Calculated properties

An In atom (with a share of the trapped electrons; neighbours O at 2.29, 2.41 and 2.50 Å; nearest metal Zn at 3.04 Å; 2.51 Å from the defect) at interstitial H (charge -1; as a hydroxyl; nearest metals In at 2.5 Å, In at 2.7 Å, Zn at 2.8 Å, In at 2.8 Å and In at 3.1 Å) in low-density a-InGaZnO$_{4}$ (ρ = 5.24 g/cm³) was studied in LAK on r2SCAN geometries (remark: such values missed their lab check, which had only other elements; a learned potential made the glass; metals trap two of the electrons, and in HSE06 such forms are almost never as stable as charge +1; includes a lasting rearrangement of the glass), where its C_Q (e²qQ/h) of ¹¹⁵In equals -184 MHz and its EFG asymmetry parameter η equals 0.52.